r2SCAN meta-GGA gives an O atom (bonded to 1 In and 3 Zn; 3.47 Å from the defect) at interstitial H (charge +1; as a hydroxyl; nearest metals Ga at 2.5 Å, In at 2.8 Å, In at 2.9 Å, In at 3.0 Å and In at 3.0 Å) in amorphous InGaZnO4 with a low mass density of 4.75 g cm⁻³ (remark: such values missed their lab check; a learned potential made the glass; includes a lasting rearrangement of the glass) a quadrupole coupling C_Q of ¹⁷O of -1.10 MHz and a field-gradient asymmetry η of 0.28.
LAK on r2SCAN geometries gives an O atom (bonded to 3 In; 3.62 Å from the defect) at an O vacancy holding one H (charge -1; as H on metal; the missing O was bonded to 3 In; nearest metals In at 1.8 Å, In at 1.9 Å, In at 2.2 Å, In at 3.5 Å and In at 3.5 Å) in In2O3 (amorphous) (remark: such values missed their lab check; a learned potential made the glass; it may ionize in a larger cell; metals trap two of the electrons, and in HSE06 such forms are almost never as stable as charge +1; the sign means little, as η is near 1) a quadrupole coupling C_Q of ¹⁷O of 3.82 MHz.